Simulation summary

Compound & Case & Theory & ¹¹B isotropic HFCC [MHz] & Dipolar hyperfine coupling T of ¹¹B (A∥ = a$_{iso}$ + 2T) [MHz] & C$_{Q}$(¹¹B) [MHz] & Integrated spin magnetization in the atom's Voronoi volume [electrons] \\
\hline
zinc-blende BN & Vac$_{\mathrm{B}}$–O$_{\mathrm{N}}$ pair, charge -1, spin 1/2, about Cs symmetry, nucleus: B with 4 N at 1.52 to 1.59 Å, 1.52 Å from the atom with the most spin, mean of 2 alike & DD-PBE0 on HSE06 geometries & -17.2 & 2.90 & -0.47 & -0.004 \\